Simulation summary

| Compound | System | Theory | Remark | Harmonic wavenumber (intensity-weighted mean) [cm-1] |
|---|---|---|---|---|
| α-cristobalite SiO2(101) surface with 2.4 trimethylsiloxy and 2.4 OH groups per nm² | band of the antisymmetric C-H stretch of CH3 bonded to Si (4 modes per cell) at the reacting site before the step O-H* + SiMe3(NMe2) → O-SiMe3* + HNMe2, 1.6 nm² surface cell | rev-vdW-DF2 | such values missed their lab check in r2SCAN+rVV10; one of several forms of this termination | 3016 |